## Sc4CB (space group P2/m, #10)
LDA results
calculated energy band gap: 0.00 eV

## CaMg2Ag4 (space group I4/mmm, #139)
vdW-DF2 results
calculated energy band gap: 0.00 eV

## KScSe2 (space group P-3m1, #164)
r²SCAN results
calculated energy band gap: 1.78 eV

## Sc4HfTiIn6 (space group I4/mmm, #139), +0.75% biaxial strain in the (001) plane
HSE06 results
calculated energy band gap: 0.00 eV

## CdI2-type SiS2 (space group P-3m1), -0.5% uniaxial strain along [11-20]
ωB97X results
calculated energy band gap: 6.84 eV

## Co2NiSi3P6 (space group C2, #5), at 8 GPa
PBEsol results
calculated energy band gap: 0.00 eV

## RbVBr6 (space group C2/m, #12)
r²SCAN results
calculated energy band gap: 0.48 eV

## CsAcO2 (space group P63/mmc)
HSE06 results
calculated energy band gap: 4.18 eV

## zinc selenide (ZnSe) (space group P3m1, #156), on the lattice of ZnS
r²SCAN+SOC results
calculated energy band gap: 2.43 eV
lab value: unstrained ZnSe (zincblende, F-43m): band gap 2.82 eV (direct)

## Mg3ZnO (space group Pm-3m, #221)
r²SCAN-L results
calculated energy band gap: 0.00 eV

## InGa2BSb3P (space group Cm, #8)
CAM-B3LYP results
calculated energy band gap: 2.05 eV

## YGaH6 (space group R-3m), +2% biaxial strain in the (0001) plane, other dimensions held
SCAN+rVV10 results
calculated energy band gap: 0.00 eV

## Cs2TiSe3 (space group Cmcm, #63)
LAK results
calculated energy band gap: 1.41 eV

## LaRuSn (space group P4/nmm, #129)
PBEsol results
calculated energy band gap: 0.00 eV

## CaPtCu4 (space group P-6m2)
HSE06 results
calculated energy band gap: 0.00 eV

## YSc2Ni3 (space group P4/mmm, #123)
rev-vdW-DF2 results
calculated energy band gap: 0.00 eV

## Rb4Au4Se2TeS (space group Imm2, #44)
PBEsol results
calculated energy band gap: 1.65 eV

## Ga5As4Sb (space group I-4m2, #119)
HSE06 results
calculated energy band gap: 0.90 eV

## cadmium diarsenide (CdAs2) (space group Pna21, #33)
HSE06 results
calculated energy band gap: 1.60 eV
lab value: CdAs2 (I4122): band gap 1.0 eV (298 K)

## NaGeSb (space group P63mc), +2% biaxial strain in the (0001) plane
vdW-DF-cx results
calculated energy band gap: 0.00 eV

## CaMg2Ag2 (space group I4/mmm), +2% biaxial strain in the (100) plane
HSE06 results
calculated energy band gap: 0.00 eV

## Sc3In2GaN6 (space group P3m1, #156)
HSE06 results
calculated energy band gap: 2.29 eV

## Sr2BiH2 (space group I4/mmm, #139), on the lattice of Sr2BiF2
HSE06 results
calculated energy band gap: 0.00 eV

## Al7P2As3Sb2 (space group R3m, #160), -3% biaxial strain in the (10-10) plane
HSE06 results
calculated energy band gap: 0.51 eV